Calculated properties

Within LDA, t-Te is found to have a calculated gap between filled and empty levels of 0.065 eV.
The point defect N_O (site 2 of 3) in TiGe₃O₈ (space group C2/m, #12) (12.5% N-doped) was studied in HSE06, where its calculated gap between filled and empty levels equals 2.893 eV, its net spin moment of the cell equals 1 μB and its largest spin moment on one atom equals 0.636 μB.
Within PBE, ordered Mg₀.₅Cd₀.₂₅Zn₀.₂₅O (space group P4/mmm, #123) is found to have a calculated gap between filled and empty levels of 0.154 eV.
Within PBEsol, N substituting for S (site 5 of 7) in Mo4S7Se (space group P3m1) (14.3% N) is found to have a calculated gap between filled and empty levels of 0.000 eV.
Zn₂HgSeTe₂ (space group Cm, #8) (ε_biaxial = +4.5%, strain plane (10-10) in the ordered-cell basis) was studied in LDA, where its calculated gap between filled and empty levels equals 0.068 eV.
The point defect Zn_Ga (site 2 of 7) in ordered Ga₃.₅Al₀.₅NP₃ (space group R3m, #160) (14.3% Zn-doped) was studied in PBE+D3, where its calculated gap between filled and empty levels equals 0.000 eV.
A neutral O vacancy (site 3 of 4) in BaPbZr2O6 (space group Amm2) (30-atom cell) was studied in HSE06@PBE, where its calculated gap between filled and empty levels equals 2.587 eV.
The point defect Sn_In in ordered In₀.₅Ga₀.₅P₀.₅As₀.₅ (space group Pmm2, #25) (1/8 substitution) was studied in LDA, where its calculated gap between filled and empty levels equals 0.000 eV.
Within SCAN, Al substituting for Cd in CdO (space group F-43m) (1 in 16) is found to have a calculated gap between filled and empty levels of 0.000 eV.
The point defect Va_In⁰ (next to 3 P and 1 Sb) in ordered InP₀.₇₅Sb₀.₂₅ (space group Amm2, #38) (calculated in a cell of 32 atoms) was studied in PBEsol, where its calculated gap between filled and empty levels equals 0.000 eV.
Within LDA, the point defect As_Te (site 1 of 3) in ordered MoSe₀.₅Te₁.₅ (space group P2₁/m, #11) (8.33% As-doped) is found to have a calculated gap between filled and empty levels of 0.000 eV.
Within LDA, the point defect P_Se in HgSe (space group R3m, #160) (doped at 1 in 16, biaxially strained by -1.2% in the (111) plane) is found to have a calculated gap between filled and empty levels of 0.000 eV.
The point defect Va_Al⁰ (site 3 of 4) in Al₄In₂NP₅ (space group P1, #1) (calculated in a cell of 24 atoms) was studied in WC, where its calculated gap between filled and empty levels equals 0.000 eV.
Within PBE0, Ni₂SbPS₆ (space group P31m, #157) is found to have a calculated gap between filled and empty levels of 0.000 eV and a largest spin moment on one atom of 1.174 μB.
Within PBE, a neutral Sn-on-Pb antisite in PbSnS2 (space group R-3m) (28-atom cell) is found to have a calculated gap between filled and empty levels of 0.107 eV.
Within HSE06, the point defect Sb_W (next to 6 Se) in a sheet of ordered WSe₁.₇₅S₀.₂₅ (8.33% Sb-doped) (remark: doubtful: the k-mesh, or the interpolation on it, may be too coarse) is found to have a calculated gap between filled and empty levels of 0.436 eV.